Simulation summary

## 4H-carborundum (P63mc), substitutional Sn impurity at the C site, on the 2b site with 4 Si neighbours at a mean 1.88 Å
DD-RSH-CAM results
E_ZPL (electron capture, initial charge +1): 2.27 eV
reorganisation energy λ for electron capture by a centre of charge +1: 0.38 eV
mean phonon energy of the q → q − 1 electron-capture transition with q = +1: 83 meV
Huang–Rhys factor S (lower bound, electron capture, q = +1): 4.6
classical barrier for nonradiative electron capture in the +1 charge state: 2.32 eV
luminescence band maximum for radiative capture of an electron by the defect with charge +1: 1.88 eV

## HfZrO4 (Cmmm), Ge on Hf's site
r²SCAN with HSE06 band edges results
ZPL for capture of a valence-band hole (initial charge state -2): 3.39 eV
E_rel (h⁺ capture at q = -2): 1.19 eV
mean phonon energy of the q → q + 1 hole-capture transition with q = -2: 61 meV
lower bound to the Huang-Rhys S factor for hole capture at a centre in charge state -2: 19.6
classical barrier height Eb for nonradiative h⁺ capture at q = -2: 1.01 eV
emission FWHM at 300 K for hole capture in charge state -2: 0.70 eV

## cubic carbon (C) (Fd-3m), Ar interstitial
r²SCAN with HSE06 band edges results
remark: the carriers may be the host's own; a lower state may be missing
E_ZPL (electron capture, initial charge +1): 3.74 eV
reorganisation energy λ for electron capture by a centre of charge +1: 0.19 eV
mean phonon energy of the q → q − 1 electron-capture transition with q = +1: 119 meV
Huang–Rhys factor S (lower bound, electron capture, q = +1): 1.6
classical barrier for nonradiative electron capture in the +1 charge state: 16.29 eV
photoluminescence linewidth at 300 K for recombination of a conduction-band electron with the defect in charge state +1: 0.36 eV

## monoclinic HfO2 (P21/c), Au on Hf's site
hybrid DFT (HSE06) results
remark: a charge may not be stable
ZPL for capture of a valence-band hole (initial charge state -2): 3.37 eV
E_rel (h⁺ capture at q = -2): 1.28 eV
mean phonon energy of the q → q + 1 hole-capture transition with q = -2: 64 meV
lower bound to the Huang-Rhys S factor for hole capture at a centre in charge state -2: 19.9
classical barrier height Eb for nonradiative h⁺ capture at q = -2: 0.85 eV
vertical emission energy for radiative hole capture by the -2 state: 2.09 eV

## cubic BAs (F-43m), Ru on B's site
DD-RSH-CAM results
ZPL for capture of a valence-band hole (initial charge state 0): 0.94 eV

## ferroelectric lithium metaniobate (R3c), substitutional Mg impurity at the Li site
hybrid DFT (HSE06) results
remark: this method missed its lab check on levels
ZPL for capture of a valence-band hole (initial charge state 0): 4.72 eV
E_rel (h⁺ capture at q = 0): 0.65 eV
mean phonon energy of the q → q + 1 hole-capture transition with q = 0: 79 meV
lower bound to the Huang-Rhys S factor for hole capture at a centre in charge state 0: 8.3
classical barrier height Eb for nonradiative h⁺ capture at q = 0: 6.34 eV
vertical emission energy for radiative hole capture by the 0 state: 4.07 eV

## alpha-quartz SiO2 (P3221), Sc on Si's site
hybrid DFT (HSE06) results
remark: not checked against measurements
E_ZPL (electron capture, initial charge 0): 6.35 eV
reorganisation energy λ for electron capture by a centre of charge 0: 1.43 eV
mean phonon energy of the q → q − 1 electron-capture transition with q = 0: 85 meV
Huang–Rhys factor S (lower bound, electron capture, q = 0): 16.7
classical barrier for nonradiative electron capture in the 0 charge state: 4.24 eV
luminescence band maximum for radiative capture of an electron by the defect with charge 0: 4.92 eV

## In3AlAs4 (P-43m), Ru on Al's site, an ordered alloy
r²SCAN+rVV10 with HSE06 band edges results
ZPL for capture of a valence-band hole (initial charge state 0): 0.81 eV
E_rel (h⁺ capture at q = 0): 0.15 eV
mean phonon energy of the q → q + 1 hole-capture transition with q = 0: 20 meV
lower bound to the Huang-Rhys S factor for hole capture at a centre in charge state 0: 7.6
classical barrier height Eb for nonradiative h⁺ capture at q = 0: 0.73 eV
emission FWHM at 300 K for hole capture in charge state 0: 0.21 eV

## wurtzite BeO (P63mc), interstitial P
hybrid DFT (HSE06) results
remark: a lower state may be missing; this method missed its lab check on levels
E_ZPL (electron capture, initial charge +1): 5.30 eV
reorganisation energy λ for electron capture by a centre of charge +1: 3.92 eV
mean phonon energy of the q → q − 1 electron-capture transition with q = +1: 60 meV
Huang–Rhys factor S (lower bound, electron capture, q = +1): 65.5
classical barrier for nonradiative electron capture in the +1 charge state: 0.12 eV
luminescence band maximum for radiative capture of an electron by the defect with charge +1: 1.38 eV

## alpha-aluminum(III) oxide (R-3c), K interstitial
r²SCAN with HSE06 band edges + a polaron self-interaction correction results
remark: a lower state may be missing
ZPL for capture of a valence-band hole (initial charge state 0): 6.55 eV
E_rel (h⁺ capture at q = 0): 1.49 eV
mean phonon energy of the q → q + 1 hole-capture transition with q = 0: 72 meV
lower bound to the Huang-Rhys S factor for hole capture at a centre in charge state 0: 20.8
classical barrier height Eb for nonradiative h⁺ capture at q = 0: 4.30 eV
emission FWHM at 300 K for hole capture in charge state 0: 0.82 eV

## rhombohedral IGZO (ZnInGaO4) (R3m), substitutional Cd impurity at the In site
DD-RSH-CAM results
remark: may be too shallow; this method missed its lab check on levels
E_ZPL (electron capture, initial charge 0): 2.62 eV
reorganisation energy λ for electron capture by a centre of charge 0: 1.18 eV
mean phonon energy of the q → q − 1 electron-capture transition with q = 0: 42 meV
Huang–Rhys factor S (lower bound, electron capture, q = 0): 28.0
classical barrier for nonradiative electron capture in the 0 charge state: 0.44 eV
luminescence band maximum for radiative capture of an electron by the defect with charge 0: 1.44 eV

## wurtzite cadmium monosulfide (P63mc), Mo interstitial
r²SCAN+rVV10 with HSE06 band edges results
remark: a lower state may be missing; an unsure finite-size correction
ZPL for capture of a valence-band hole (initial charge state +2): 1.27 eV
E_rel (h⁺ capture at q = +2): 0.96 eV
mean phonon energy of the q → q + 1 hole-capture transition with q = +2: 24 meV
lower bound to the Huang-Rhys S factor for hole capture at a centre in charge state +2: 40.4
classical barrier height Eb for nonradiative h⁺ capture at q = +2: 0.02 eV

## Cu2O (Pn-3m), Pd on Cu's site
hybrid DFT (HSE06) results
ZPL for capture of a valence-band hole (initial charge state -1): 1.26 eV
E_rel (h⁺ capture at q = -1): 0.07 eV
vertical emission energy for radiative hole capture by the -1 state: 1.19 eV
emission FWHM at 300 K for hole capture in charge state -1: 0.14 eV

## monoclinic InAl7N8 (Cm), Ta interstitial, an ordered alloy
hybrid DFT (HSE06) results
remark: a lower state may be missing; this method missed its lab check on levels
ZPL for capture of a valence-band hole (initial charge state +2): 2.60 eV
E_rel (h⁺ capture at q = +2): 0.61 eV
mean phonon energy of the q → q + 1 hole-capture transition with q = +2: 81 meV
lower bound to the Huang-Rhys S factor for hole capture at a centre in charge state +2: 7.5
classical barrier height Eb for nonradiative h⁺ capture at q = +2: 1.61 eV
vertical emission energy for radiative hole capture by the +2 state: 1.99 eV

## rhombohedral yttrium oxide fluoride, Cu interstitial
DD-RSH-CAM results
remark: a lower state may be missing; this method missed its lab check on levels
E_ZPL (electron capture, initial charge +2): 4.67 eV
reorganisation energy λ for electron capture by a centre of charge +2: 1.51 eV
mean phonon energy of the q → q − 1 electron-capture transition with q = +2: 60 meV
Huang–Rhys factor S (lower bound, electron capture, q = +2): 25.3
classical barrier for nonradiative electron capture in the +2 charge state: 1.64 eV
luminescence band maximum for radiative capture of an electron by the defect with charge +2: 3.15 eV

## α-gallium mononitride, O interstitial
hybrid DFT (HSE06) results
remark: a lower state may be missing; this method missed its lab check on levels
E_ZPL (electron capture, initial charge +1): 2.06 eV
reorganisation energy λ for electron capture by a centre of charge +1: 0.93 eV
mean phonon energy of the q → q − 1 electron-capture transition with q = +1: 80 meV
Huang–Rhys factor S (lower bound, electron capture, q = +1): 11.7
classical barrier for nonradiative electron capture in the +1 charge state: 0.34 eV
luminescence band maximum for radiative capture of an electron by the defect with charge +1: 1.13 eV